First-principles data

Within r2SCAN+rVV10, a Cl atom (bonded to Hf; accepting an H bond from O; Cl-Hf 2.47 Å; one of 2 alike) of intact adsorbed HfCl4 on a-Al2O3 (7.2 OH/nm²) (at a coverage of 0.90/nm²) (remark: one small patch, and a learned potential made the glass; the surface is metastable, as it has a lower form; a bond of the surface opens) is found to have a H···A hydrogen-bond length (accepted from O) of 2.55 angstrom and a Δz above the uppermost heavy atom of the adsorbate-free surface of 1.2 angstrom.